HSE06 run on Ga1 Ge2 Li1 O6 (R3, no. 146) finished: net magnetization = 0.00 μB/atom
a calculation of effective masses (r2SCAN on HSE06's structure, without spin-orbit coupling) run on Ba2 O6 Pb1 Te1 (R-3, no. 148) finished: avg. mh* = 0.98 m_e, conduction-band density of states effective mass = 0.97 m_e, effective electron mass mn* in the direction of lowest mass = 0.47 m_e, maximum directional electron effective mass = 0.47 m_e, energy separation to the next conduction band at the CBM = 2.14 eV, density of states effective mass of holes mdh = 2.73 m_e
r²SCAN run on B1 Ca4 N4 Ni1 (P4/mmm, no. 123) finished: formation energy = -1.08 eV atom⁻¹
r2SCAN+rVV10 run on LaBr4O2(ClO2) (P-1) finished: net magnetization = 0.00 μB/atom